Simulation summary

formula & symmetry & functional & result \\
\hline
Na2LiPt2O6 & C2/m & r2SCAN meta-GGA & Pt 5d PDOS per atom integrated over occupied states 7.5; occupied Pt 5d band center relative to the Fermi level -3.93 eV; O 2p PDOS per atom integrated over occupied states 4.9; occupied O 2p band center relative to the Fermi level -3.26 eV \\
SrLaAgZn & F-43m & r2SCAN meta-GGA & La 5d PDOS per atom integrated over occupied states 2.8; occupied La 5d band center relative to the Fermi level -1.44 eV; La 4f PDOS per atom integrated over occupied states 0.1; occupied La 4f band center relative to the Fermi level -1.06 eV; Ag 4d PDOS per atom integrated over occupied states 9.8; occupied Ag 4d band center relative to the Fermi level -4.90 eV \\
FeSn3Se & Pm-3m & r2SCAN meta-GGA & Fe 3d PDOS per atom integrated over occupied states 7.2; normalized first moment of the occupied Fe 3d projected density of states about the VBM -1.32 eV; Sn 5s PDOS per atom integrated over occupied states 1.6; normalized first moment of the occupied Sn 5s projected density of states about the VBM -6.69 eV; Sn 5p PDOS per atom integrated over occupied states 2.2; Se 4p PDOS per atom integrated over occupied states 4.7 \\
MgPd5Se & P4/mmm & r2SCAN meta-GGA & Pd 4d PDOS per atom integrated over occupied states 9.4; occupied Pd 4d band center relative to the Fermi level -2.83 eV; Se 4p PDOS per atom integrated over occupied states 4.2; occupied Se 4p band center relative to the Fermi level -5.66 eV \\